A kink in the A-type step on the (111) surface of Ir (Fm-3m) (unreconstructed vicinal (15 13 23) surface, kink spacing 12.2 Å, terrace width 8.9 Å, Ir atom with coordination number 8 (cutoff 3.25 Å)) was studied in GGA-PBEsol, where its displacement u_⊥ from the bulk lattice site (normal to the vicinal plane, positive outwards) equals -0.11 Å, its average bond length change relative to bulk equals -1.4 % and its mean energy of the filled d states (E_F set to zero) equals -3.04 eV.

Within HISS, S on O's site in beta-Ga2O3 (C2/m) (on the O site with 3 Ga neighbours at a mean 1.91 Å, net spin 1 μB at charge +3 and 0 μB at charge +2) (remark: one charge is never the lowest (negative U); such values missed their lab check) is found to have a Franck–Condon relaxation energy in charge state +3 after a vertical transition from charge state +2 of 1.23 eV, a Huang–Rhys S of the final charge state +3 after a vertical transition at the geometry of charge state +2 of 36, an energy of the effective phonon mode at charge +3, 1D configuration coordinate for the +3/+2 transition of 29 meV, a Franck–Condon relaxation energy in charge state +2 after a vertical transition from charge state +3 of 1.32 eV, a Huang–Rhys S of the final charge state +2 after a vertical transition at the geometry of charge state +3 of 37 and an energy of the effective phonon mode at charge +2, 1D configuration coordinate for the +3/+2 transition of 31 meV.

the reaction of adsorbed MoOF4 with adsorbed Si to give adsorbed MoOF3 and adsorbed SiF on Mo(110) pre-covered with 10.7 Si atoms per nm² (1.12 nm² surface supercell) was studied in rev-vdW-DF2 (remark: a lower path, on which other bonds change too, may exist; the barrier may be too low, as DFT didn't follow the whole path; DFT didn't follow the whole path), where its Mo-F separation at the saddle point for the dissociating bond equals 1.94 Å, its F–Si distance in the transition state, forming bond equals 2.39 Å, its ν_imag of the transition state (magnitude, slab frozen) equals 57 1/cm, its net Bader charge on the adsorbate in the activated complex equals -0.41 e and its zero-point energy contribution to the forward activation barrier equals 0.01 eV.

Within rev-vdW-DF2, AlI3 adsorbed on Al-terminated γ-TiAl(110) precovered with 17.5 Al per nm² (1.37 nm² surface supercell) is found to have a shortest bond from adsorbate Al to surface Al of 2.53 Å, a d(I_ads–Al_surf), shortest of 2.74 Å and a d_max(Al-I) within the adsorbate of 2.73 Å.